Calculated properties

* TiVB2 (titanium vanadium boride) (space group Amm2): PBEsol+DMFT theoretical E_gap 0.00 eV
* Mn-Co-Pb compound Mn2CoPb3 (space group Cmmm), on the lattice of Mn2CoSn3: DFT (r2SCAN) theoretical E_gap 0.00 eV